Simulation summary

A Zn atom (bonded to 4 O at 1.93 to 2.01 Å) in amorphous InGaZnO4 (defect-free, quenched sample 5) was studied in HSE06 on r2SCAN geometries (remark: such values missed their lab check; a learned potential made the glass), where its ⁶⁷Zn NMR quadrupolar coupling parameter C_Q equals -8.6 MHz.